First-principles data

crystal; symmetry; system; theory; result
orthorhombic Sc3Cu; Immm, No. 71; V_Sc× center (14-fold site), periodic cell with 36 atoms; GGA-PBEsol; density of states within about 0.4 eV of the Fermi level 1.252 states/eV per atom
tetragonal Nb3Au; P4/mmm, No. 123; -; r2SCAN+SOC; density of states within about 0.4 eV of the Fermi level 0.868 states/eV per atom
NbW3Mo2C3; P3m1; neutral C interstitial, 36-atom cell; HSE; density of states within about 0.4 eV of the Fermi level 0.365 states/eV per atom
Ni4Ag3In3; P-3m1; neutral In-on-Ag antisite (11-fold site), 30-atom cell; GGA-PBEsol; density of states within about 0.4 eV of the Fermi level 0.574 states/eV per atom
orthorhombic La2Au4ZnGa3; C222, No. 21; Zr_La center, site fraction 1/6; r²SCAN; density of states within about 0.4 eV of the Fermi level 0.515 states/eV per atom
V2Pd; Fd-3m; neutral V-on-Pd antisite, 24-atom cell; GGA-PBEsol; density of states within about 0.4 eV of the Fermi level 0.925 states/eV per atom
tetragonal TiAu2; I4/mmm, No. 139; Lu_Au center, site fraction 1/18; optB88-vdW; "density of states within about 0.4 eV of the Fermi level 0.803 states/eV per atom; spin polarisation near the Fermi level 29.18 %; net spin moment of the cell 6.616 μB; largest spin moment on one atom 0.962 μB"
tetragonal Mg2HfPd9; P4/mmm, No. 123; -; GGA-PBEsol; density of states within about 0.4 eV of the Fermi level 0.792 states/eV per atom
tetragonal TiTa2Fe3; P4/mmm, No. 123; V_Fe× center (14-fold site), periodic cell with 24 atoms; AM05; "density of states within about 0.4 eV of the Fermi level 0.871 states/eV per atom; spin polarisation near the Fermi level 39.27 %; net spin moment of the cell 5.265 μB; largest spin moment on one atom 1.085 μB"
orthorhombic Si5C7; Pmm2, No. 25; Bi_Si center (site 4 of 5), site fraction 1/20; GFN1-xTB (tight binding); density of states within about 0.4 eV of the Fermi level 0.126 states/eV per atom
Ti2Cr2GaS8; Imm2; Se substituting for S (next to 2 Cr, 1 Ga and 1 Ti), 1 in 16; r²SCAN; "density of states within about 0.4 eV of the Fermi level 0.115 states/eV per atom; spin polarisation near the Fermi level 64.69 %; net spin moment of the cell 13.92 μB; largest spin moment on one atom 2.803 μB"
tetragonal ordered RhIn0.2Al0.8; P4/mmm, No. 123; Tl_Al center (site 1 of 2), site fraction 1/16; GGA-PBEsol; density of states within about 0.4 eV of the Fermi level 0.278 states/eV per atom